Calculated properties

compound	space group	functional	DOS within ~0.4 eV of EF [states/eV per atom]
IrGe	Pnma, no. 62	r2SCAN	0.483